amorphous SiO₂ with 4.1×10¹⁴ OH/cm², reaction O-H* + Mn(EtCp)2 → O-Mn(EtCp)* + EtCpH (Mn(EtCp)2 = bis(ethylcyclopentadienyl)manganese), 1.45 nm² cell | HSE06-D3(BJ)//r2SCAN+rVV10 (remark: r2SCAN+rVV10 missed its lab check on barriers; one patch of a glass that a learned potential made; the gas's spin state is unsure; the slab has a lower form) | apparent barrier (transition state vs. separated reactants): -0.90 eV
clean (111) facet of Cu, reaction [C5H4N]* + HfCp2Me2 → Me* + [C5H4N]Hf(C5H5)2Me* (HfCp2Me2 = bis(cyclopentadienyl)dimethylhafnium) at a full inhibitor layer of pyridine (bound by pyridine → C5H4N* + ½ H2; 4.7 per nm²), less one molecule per cell,, 1.48 nm² cell | r2SCAN+rVV10 (remark: not checked against measurements; an unconfirmed saddle) | apparent barrier (transition state vs. separated reactants): 1.86 eV | surface reaction barrier starting from the adsorbed state: 2.59 eV
bare W(110), reaction [C6H5O]* + HfCl4 → Cl* + [C6H5O]HfCl3* at a full inhibitor layer of phenol (bound by phenol → C6H5O* + ½ H2; 2.7 per nm²), 1.48 nm² cell | r2SCAN+rVV10 (remark: not checked against measurements; the top may be a constrained point on the way into the layer) | apparent barrier (transition state vs. separated reactants): -0.59 eV
clean (0001) facet of Ru, reaction HfCp2Me2 → Hf(C5H5)Me2* + C5H5* (HfCp2Me2 = bis(cyclopentadienyl)dimethylhafnium) at a full inhibitor layer of acetic acid (bound by AcOH → C2H3O2* + ½ H2; 7.6 per nm²), less one molecule per cell,, 1.57 nm² cell | rev-vdW-DF2//r2SCAN+rVV10 (remark: not checked against measurements; a surface atom is drawn up, over an unknown barrier; from a constrained structure, not a true saddle; its electronic state is in doubt) | apparent barrier (transition state vs. separated reactants): 6.06 eV | surface reaction barrier starting from the adsorbed state: 6.48 eV